HCl-dosed-and-adsorbed Ge(100)(2×1)-H (one H atop each dimer atom, 4.7 HCl taken up per nm²), lateral cell area of 1.28 nm²
functional: r2SCAN+rVV10
remark: a rebuilt layer, which a real surface needn't reach; from a provisional projection
avg. ICOHP(Ge–Ge) of intact backbonds before modification (lifted surface Ge bound to 2 added Cl): -4.79 eV
average ICOHP per intact back bond to Ge on the modified surface (raised surface Ge coordinated by 2 added Cl): -5.48 eV